First-principles data

* LiAuO (I4/mmm), on the lattice of LiAgO: HSE06 hybrid DFT theoretical min. direct gap 2.659 eV
* Bi2ScAlO6 (P-6m2): DFT (PBE) theoretical min. direct gap 1.508 eV
* Rb2CaHfSe4 (C2/m), +2.4% uniaxial strain along [100]: DFT (PBE) theoretical min. direct gap 1.031 eV
* AgBiO2 (C2/m), +2.4% uniaxial strain along [001], other dimensions held: DFT-LDA theoretical min. direct gap 1.701 eV